Computed values

rocksalt MgO, B–B complex (BMg–BMg), charge +1, spin 1/2, about C2 symmetry, nucleus: O with 1 B at 1.49 Å and 5 Mg at 2.10 to 2.41 Å, 1.49 Å from the atom with the most spin, mean of 2 alike
functional: PBEsol on HSE06 geometries
remark: this charge is never the stable one
isotropic ¹⁷O hyperfine constant A$_{iso}$: -19.8 MHz
axial component of the ¹⁷O hyperfine tensor, (A∥ − A$_{iso}$)/2: -10.2 MHz
eQV_zz/h at the ¹⁷O nucleus: -4.22 MHz
spin density integrated over the atom's Voronoi cell: 0.061 electrons

amorphous mixed oxide of indium, gallium and zinc in the atomic proportions 2:1:1, In atom (with a share of the trapped electrons; neighbours O at 2.17, 2.20, 2.22, 2.24 and 2.32 Å; nearest metal In at 2.78 Å; 3.2 Å from the defect) at interstitial H (charge -1; as a hydroxyl; nearest metals In at 2.4 Å, Ga at 2.5 Å, In at 2.8 Å, In at 2.8 Å and In at 3.2 Å)
functional: HSE06 ΔSCF on r²SCAN geometries
remark: not checked against measurements; a learned potential made the glass; it may ionize in a larger cell; metals trap two of the electrons, and in HSE06 such forms are almost never as stable as charge +1; includes a lasting rearrangement of the glass; without the cell's charged background, about 0.2 eV higher per unit of positive charge
XPS chemical shift ΔE$_{b}$ of the In 3d level relative to its mean in the defect-free film: -0.83 eV

dimer-reconstructed (100) face of Si$_{0.5}$Ge$_{0.5}$ with OH bound to each dimer's silicon atom and H to its germanium partner, alternating sides along the row, etch step (*GeH)(*Si)2Si(OH) + HF(g) → (*GeH)(*Si)2SiF + H2O(g) (HF replacing OH), 1.22 nm² surface cell, reaction at Si breaking its 1.66 Å bond, initial-state bond distances 1.66 Å (O), 2.35 Å (Si), 2.36 Å (Si) and 2.47 Å (Ge)
functional: HSE06-D3(BJ)//r²SCAN+rVV10 with a ωB97M-V cluster correction
remark: not checked against measurements; one random arrangement of the alloy
ΔE$_{ads}$ prior to reaction (< 0 when bound): -0.63 eV
energy of reaction for infinitely separated reactants and products: -0.39 eV
ΔE$_{rxn}$ from isolated reactants to adsorbed products (before desorption): -0.82 eV
desorption energy of the gas-phase product: 0.44 eV

chlorinated α-Al$_{2}$O$_{3}$(0001) surface holding 5.1 bridging OH and 5.1 terminal Cl per nm², C atom (in C4H12NSi; bonded to 3 H and C; one of 2 alike) of the adsorbed product of the step O-H* + SiH2(NEt2)2 → O-SiH2(NEt2)* + HNEt2, areal coverage of 0.73 per square nanometer
functional: r²SCAN+rVV10
remark: the product may have lower forms
d$_{min}$(C–H): 1.08 Å
C-H bond length (max): 1.09 Å
bond length d(C-C): 1.52 Å
vertical position with respect to the top non-H surface atom prior to adsorption: 1.5 Å

dissociation of aqueous [Ni(C$_{2}$H$_{3}$N$_{3}$)$_{2}$(H$_{2}$O)$_{4}$]²⁺ into [Ni(C$_{2}$H$_{2}$N$_{3}$)(C$_{2}$H$_{3}$N$_{3}$)(H$_{2}$O)$_{4}$]⁺ and H⁺, ligand, in any protonation state: 1,2,4-triazole
functional: PBE0-D3(BJ)/SMD//B3LYP-D4 with 12 explicit outer waters
remark: the same calculation in ωB97M-V/SMD missed its lab check; the method's mean absolute error on like measurements is 2.2 log units
acidity constant pK_a at 25 °C: 6.3

monoclinic Ga$_{2}$O$_{3}$, N replacing O (NO), q = +1, 3-coordinate O site, point group Cs
functional: r2SCAN meta-GGA
nitrogen–oxygen bond distance in the defect center: 1.559 Å
total magnetic moment (spin contribution): 0 μB

Ge_i near the HfO$_{2}$/SiO$_{2}$/Si$_{0.75}$Ge$_{0.25}$(001) interface (Si$_{0.75}$Ge$_{0.25}$ strained to Si), 7.0 Å into the Si0.75Ge0.25 from interface 4, the lower (001) face of Si0.75Ge0.25 against SiO2, bonded to 2 Ge + 4 Si at charge +2, bonded to 3 Si at charge -2
functional: HSE06 hybrid DFT
remark: one site in one model
net spin moment, q = +2: 0.00 μB
distance from the Ge atom to its nearest bonded neighbor, Si, in the +2 charge state: 2.492 Å
intrinsic atomic orbital (IAO) partial charge of Ge in charge state +2: 0.23 e

monocation [Pb(C$_{6}$H$_{5}$O$_{2}$)(H$_{2}$O)$_{2}$]⁺ in water solution, distorted seesaw, singlet, ligand bound by 1 phenolic O and 1 phenolic OH, protonated at coordinated phenolic O; ligand, in any protonation state: catecholate
functional: B3LYP-D4/C-PCM with no outer waters
largest harmonic vibrational wave number ν̃: 3824 cm⁻¹

amorphous oxide of Ga and Zn in the atomic ratio 1:2, O atom (of a hydroxyl; neighbours Zn at 1.96 Å (which has 4 O), Zn at 2.02 Å (4 O), Zn at 2.27 Å (4 O); H at 0.990 Å; 0.99 Å from the defect) at interstitial H (charge +1; as a hydroxyl; nearest metals Zn at 2.3 Å, Zn at 2.5 Å, Ga at 2.6 Å, Zn at 2.8 Å and Ga at 2.9 Å)
functional: r²SCAN with half a core hole
remark: such values missed their lab check; a learned potential made the glass; includes a lasting rearrangement of the glass
O K-edge XANES onset shift (same atom, with defect minus without): 1.67 eV
shift of the intensity-weighted mean energy of the O K-edge absorption vs. the same atom with the defect absent: 0.97 eV

Ir(hfac)(CO)$_{2}$* → Ir(CF$_{3}$C(O)CC(CF$_{3}$)O)(CO)$_{2}$* + H* on Ir(211) + 4.4 Al/nm², 1.82 nm² cell, hfac: hexafluoroacetylacetonate
functional: harmonic transition-state theory on optB88-vdW//rev-vdW-DF2
remark: the same calculation in rev-vdW-DF2 missed its lab check on clean surfaces' barriers; it may split as it lands; the barrier may be too high, as the path starts above the reactants' lowest state; may be too fast, as any rise to the separated fragments isn't counted
base-10 logarithm of the forward reaction rate constant in s⁻¹ at 200 °C: -3.3
base-10 logarithm of the forward reaction rate constant in s⁻¹ at 300 °C: -0.6
base-10 logarithm of the forward reaction rate constant in s⁻¹ at 400 °C: 1.2

thermal ALD of MoSi2 on Si-terminated hexagonal MoSi2(10-11) from MoH2Cp2, then SiH3Cl, doses: 10 Pa for 2 s then 100 Pa for 10 s, with 5 s purges
functional: a mean-field microkinetic model on RPBE//rev-vdW-DF2 (worse than guessing on published processes)
remark: this model missed its lab check; growth from the precursor alone may be false; the model has no sink for the precursor's carbon, so any that stays limits growth; some by-products' volatility is assumed; no growth of MoSi2; that may be false, as this functional puts deposition too far uphill
net growth per cycle (GPC) of Mo at 400 °C: 0.00 atoms/nm²
net growth per cycle (GPC) of Si at 400 °C: 0.0084 atoms/nm²

amorphous In-Zn oxide (In:Zn = 5:1), O atom (bonded to 4 In at 2.10 to 2.24 Å), defect-free, quenched sample 7
functional: HSE06 on r²SCAN geometries
remark: such values missed their lab check; a learned potential made the glass
¹⁷O C_Q: -2.09 MHz

interstitial O near the interface of amorphous Al2O3 on amorphous InGaZn4O7, 4.4 Å into the amorphous Al2O3 from interface 1, bonded to 3 Al at charge +2, bonded to 4 Al at charge -2
functional: HISS
remark: one site in one model; the defect moves or rebonds away from this site; its depth differs with its charge; the same calculation in HSE06 missed its lab check
effective correlation energy U for defect charge q = 0: 1.71 eV

zinc-blende InP (F-43m), S on P's site next to a vacancy of In, charge 0, spin 1, about Cs symmetry, nucleus: P with 3 In at 2.55 to 2.56 Å, with the most spin, mean of 2 alike
functional: PBEsol on HSE06 geometries
remark: the ground state is unsure
spin density integrated over the atom's Voronoi cell: 0.596 electrons

amorphous mixed oxide of indium, gallium and zinc in the atomic proportions 2:1:3, O atom (bonded to 3 Zn; 4.00 Å from the defect) at an O vacancy with two H 3.6 and 3.9 Å away (charge +2; as one H on metal and a hydroxyl; the missing O was bonded to 1 In and 3 Zn; the metals nearest to the vacant site are Zn at 1.7 Å, Zn at 2.2 Å, Zn at 2.2 Å, In at 2.5 Å and Zn at 3.0 Å)
functional: HSE06 on r²SCAN geometries
remark: such values missed their lab check; a learned potential made the glass
¹⁷O C_Q: -2.08 MHz

intermediate in the aqueous cleavage of the B-O bond of B(OH)2-OSi(OH)3 (a cluster model of borosilicate glass) by F⁻, no further explicit waters, etchant at 1 mol/L, associative path; at this point: adduct
functional: B3LYP-D4/C-PCM
B-O bond distance (bond to the leaving group): 1.478 Å
d(B–F) of the new bond: 1.451 Å
angle subtended at the central atom by the added group and the leaving group: 106 degrees

Si–N bond cleavage by F⁻ in the silicon nitride cluster model SiF$_{3}$-NH$_{2}$ in aqueous solution, explicit solvation by 3 further H2O, 1 mol dm⁻³ etchant, by an associative mechanism
functional: LC-ωPBE-D3(BJ)/SMD//B3LYP-D4
remark: this method missed its lab check; the change with temperature is unreliable; ωB97M-V's Si-N barriers are far below those from measured etch rates
log10 k (Eyring, per bond, k in s⁻¹, 80 °C, 1 M etchant): 6.4

surface step W(CH3)Br4* + H* → WBr4* + CH4* on the (110) face of tungsten
functional: harmonic transition-state theory on rev-vdW-DF2
remark: this method missed its lab check on barriers; the barrier may be far too high, as the path may not begin at the reactant's lowest pose; the path's real top is probably higher; only an estimate, as no saddle converged
log10 of the forward rate constant in site⁻¹ s⁻¹ at 200 °C and unit coverages: 5.4
log10 of the forward rate constant in site⁻¹ s⁻¹ at 300 °C and unit coverages: 6.9
log10 of the forward rate constant in site⁻¹ s⁻¹ at 400 °C and unit coverages: 7.8
log10(k$_{rev}$/s⁻¹) at 300 °C, per site at unit coverages: 4.1

C54-TiSi$_{2}$(001), restructured from the clean surface, after adsorbing 0.6 N per nm², surface area of 1.57 nm² per cell
functional: r²SCAN+rVV10
remark: a rebuilt layer, which a real surface needn't reach; from a provisional projection
mean N-Ti ICOHP for added N bonded to 1 Si and 3 Ti: -3.67 eV
average N–Ti bond order (ICOBI) for added N coordinated to 1 Si and 3 Ti: 0.60
average N–Si ICOHP of added N atoms bonded to 1 Si and 3 Ti: -7.72 eV
mean ICOBI(N–Si) bond order, added N bonded to 1 Si and 3 Ti: 0.82

HfO$_{2}$:Mg,Mo (3.12 and 3.12 cat%, respectively) in the monoclinic P21/c phase, 0 GPa, Hf$_{30}$MgMoO$_{64}$ quasirandom supercell, single configuration
functional: DFT-LDA
remark: not checked against measurements
shortest axis of the pseudocubic unit cell: 5.040 Å
intermediate pseudo-cubic cell parameter: 5.130 Å
longest pseudocubic axis: 5.207 Å

monoclinic HfO$_{2}$ (#14), Y–Nb complex (YHf–NbHf), charge +1, spin 1/2, about C1 symmetry, nucleus: O with 1 Nb at 1.88 Å, 1 Hf at 2.20 Å and 1 Y at 2.23 Å, 2.88 Å from the atom with the most spin
functional: r²SCAN on HSE06 geometries
remark: in a test radical the isotropic part was over 25% off the all-electron value
isotropic ¹⁷O hyperfine constant A$_{iso}$: -4.99 MHz
axial component of the ¹⁷O hyperfine tensor, (A∥ − A$_{iso}$)/2: -4.54 MHz

reaction RhF6* → RhF5* + F* on Si-terminated MnP-type RhSi(011) (axes b < a < c) precovered with 3.8 N(CH3)2 per nm², in-plane cell area 1.58 nm²
functional: rev-vdW-DF2
remark: this method missed its lab check on clean surfaces' barriers; the layer rearranges into a higher form than its reference, and a lower one may exist
transition-state energy relative to the adsorbed reactant: 0.24 eV

lanthanum interstitial in amorphous Y$_{2}$Si$_{2}$O$_{7}$, E$_{F}$ = E$_{g}$/2 above the VBM
functional: PBEsol on r²SCAN geometries
remark: not checked against measurements; a learned potential made the glass
minimum-energy charge state q: 3 e

(101) surface of α-cristobalite SiO$_{2}$ with 4.9 Q³ silanols per nm², reaction O-H* + Al2Me6 → O-Al2Me5* + CH4 (first ligand exchange), in-plane supercell area of 1.63 nm²
functional: r²SCAN+rVV10
remark: this method missed its lab check on barriers
activation energy from the adsorbed state: 0.50 eV
E(TS) − E(separated reactants): -0.17 eV
reverse activation energy relative to the adsorbed products: 2.45 eV
overall activation energy (maximum energy increase from any state to any later state, including desorption): 0.50 eV